Simulation summary

PBEsol gives Ir3S2Te4 (C2/m) a volume of 21.0 Å³ per atom. r2SCAN gives Sr substituting for Ca in RbCaH3 (Pm-3m) (1 in 8) a substitution energy of 0.35 eV. SevenNet-0 (machine-learned potential) gives a (10-10)-oriented surface of dihafnium nitride (Hf2N) (P-3m1) (8.3 Å thick) a surface energy of 1.98 J/m². optPBE-vdW gives Pt on the Ru site in RuNi3Al4 (Cmmm) (1 in every 4 substituted) a substitution energy of -0.40 eV. r2SCAN gives the (11-20) surface of YbZn2As2 (P-3m1) (8.3 Å film) (remark: doubtful) an ionization potential of 3.46 eV. BEEF-vdW gives a (10-10)-oriented surface of In5Sn (R32) (9.9 Å thick) (remark: doubtful: it includes the strain energy of another functional's geometry) a surface energy of 0.33 J/m². HISS predicts that a (110)-oriented surface of Hf8C2N3 (C2/m) (11.0 Å thick) has a work function of 3.07 eV. HSE06 gives AlPd11Sn4 (Ama2) (dopants far apart) a calculated gap between filled and empty levels of 0.000 eV. PET-MAD-S 1.6 (machine-learned potential) gives LiSrP (P63/mmc) a volume of 22.2 Å³ per atom. r2SCAN gives a neutral Fe vacancy in Mg2Fe3P (R-3m) (pure-element reservoirs, 24-atom supercell) (remark: not the ground state) a formation energy of 1.04 eV. vdW-DF2 predicts that a neutral Zn vacancy (next to 4 Se) in ordered Cd0.6Zn0.4Se0.8Te0.2 (R3m) (pure-element reservoirs, 40-atom supercell) (remark: doubtful: it includes the strain energy of another functional's geometry) has a formation energy of 2.38 eV. HSE06 predicts that Sb on the Sn site (site 2 of 4) in ordered Sn0.4Ge0.2Si0.4 (P1) (1 in every 12 substituted) (remark: doubtful: it includes the strain energy of another functional's geometry) has a substitution energy of 0.73 eV.